Simulation summary

Compound; Symmetry; Method; Remark; Volume per atom [A^3/atom]
Sn2Si2SO7; Cm, monoclinic; PBE; -; 13.4
SnSiGe2O8; C2, monoclinic; PBEsol; -; 15.3
SiGe3O8; P3m1; rigid-ion Morse (force field); -; 19.8
Ti2BC; P2_1/m, monoclinic; CHGNet 0.3.0 (machine-learned potential); -; 10.6
In2GaAlN4; Pm, monoclinic; PET-OMAD-S (machine-learned potential); -; 13.0
In3Sb3SeTe8; Cm, monoclinic; PBE+D3(BJ); -; 30.3
TiVWNbO8; Pmmm, orthorhombic; rSCAN; doubtful; 10.9
InGa2PSbAs; P1, triclinic; LDA; -; 24.8